{"formula": "Hf6WSb2", "sg": "P-62m", "case": "(11-21) surface", "xc": "r2SCAN", "surface energy σ [J m-2]": 1.66}
{"formula": "(11-20)-oriented Co2Mn3 surface", "sg": "R-3m, no. 166", "xc": "r2SCAN", "surface energy σ [J m-2]": 2.19}
{"formula": "(30-31)-oriented IrB surface", "sg": "P-6m2, no. 187", "xc": "r2SCAN", "surface energy σ [J m-2]": 2.10}
{"formula": "(110)-oriented V4Nb4Sr5K3O24 surface", "sg": "C2, no. 5", "xc": "r2SCAN", "remark": "may be polar", "surface energy σ [J m-2]": 1.07}
{"formula": "(321)-oriented Ga4Cr2Lu surface", "sg": "I4/mmm, no. 139", "xc": "r2SCAN", "surface energy σ [J m-2]": 1.20}
{"formula": "V3SnSb2", "sg": "P21/m", "case": "(11-1) surface", "xc": "r2SCAN", "surface energy σ [J m-2]": 0.85}
{"formula": "SnGeTe2", "sg": "Pm", "case": "(001) surface", "xc": "r²SCAN+rVV10", "surface energy σ [J m-2]": 0.35}
{"formula": "(01-12)-oriented Hg3P2I2 surface", "sg": "R-3m, no. 166", "xc": "r²SCAN+rVV10", "surface energy σ [J m-2]": 0.31}
{"formula": "LaCuRe2O6", "sg": "R32", "case": "(02-21) surface", "xc": "r2SCAN", "remark": "may be polar", "surface energy σ [J m-2]": 1.11}
{"formula": "(410)-oriented InPd4Mn3 surface", "sg": "Pmma, no. 51", "xc": "r2SCAN", "surface energy σ [J m-2]": 1.34}
{"formula": "(10-2)-oriented RuCo4Li4Si surface", "sg": "P2/m, no. 10", "xc": "PBEsol", "remark": "perhaps lowered by a distortion", "surface energy σ [J m-2]": 1.22}
{"formula": "(0001)-oriented CoYSi2 surface", "sg": "R-3m, no. 166", "case": "NSP calculation", "xc": "r2SCAN", "surface energy σ [J m-2]": 1.73}
{"formula": "(0001)-oriented ScCaO2 surface", "sg": "R-3m, no. 166", "xc": "r2SCAN", "surface energy σ [J m-2]": 0.93}
{"formula": "ZrNiSi", "sg": "Pnma", "case": "(112) surface, no spin", "xc": "r2SCAN", "surface energy σ [J m-2]": 2.21}
{"formula": "Fe2TiAl", "sg": "Fm-3m", "case": "(210) surface", "xc": "r2SCAN", "surface energy σ [J m-2]": 2.15}
{"formula": "(105)-oriented Ti2ScN2 surface", "sg": "Immm, no. 71", "xc": "r2SCAN", "surface energy σ [J m-2]": 1.85}
{"formula": "Ti3NbMn6Al2", "sg": "P3m1", "case": "(11-20) surface", "xc": "r2SCAN", "surface energy σ [J m-2]": 2.09}
{"formula": "(10-14)-oriented RuMnNiLiO6 surface", "sg": "R3, no. 146", "xc": "r²SCAN+U", "remark": "may be polar", "surface energy σ [J m-2]": 1.16}
{"formula": "(011)-oriented BeGeO3 surface", "sg": "Cmcm, no. 63", "xc": "r2SCAN", "surface energy σ [J m-2]": 0.41}
{"formula": "Mg2NiRh5B2", "sg": "P4/mbm", "case": "(210) surface", "xc": "r2SCAN", "surface energy σ [J m-2]": 2.08}
{"formula": "Li6Nb4Mn5H30", "sg": "Imm2", "case": "(101) surface", "xc": "r2SCAN", "surface energy σ [J m-2]": 0.71}
{"formula": "LiAlTiSe4", "sg": "I-4", "case": "(101) surface", "xc": "r2SCAN", "remark": "may be polar", "surface energy σ [J m-2]": 0.44}
{"formula": "(10-13)-oriented AlPtSr surface", "sg": "P-6m2, no. 187", "xc": "r2SCAN", "surface energy σ [J m-2]": 0.88}
{"formula": "(112)-oriented Bi4In3ZnLi surface", "sg": "P-42m, no. 111", "xc": "r²SCAN+rVV10", "surface energy σ [J m-2]": 0.53}